First-principles data

Q: What does r2SCAN+D3(BJ) give for MgV$_2$O$_5$ (magnesium vanadium oxide) [Cmcm, #63] (remark: doubtful)?
A: The reciprocal of the direction-averaged inverse hole effective mass is 5.393 m₀.

Q: What does vdW-DF-C09 give for the (0001) surface plane of Nb$_3$Se$_4$ (niobium selenide) [P6$_3$/m, #176] (6.9 Å film)?
A: The N(E) within ~0.2 eV of E$_F$ is 0.621 states/eV per atom.